## rhombohedral B<sub>7</sub>O<sub>9</sub>F<sub>3</sub> (space group R3)
GGA-PBE results
heat of formation: -2.5 eV atom⁻¹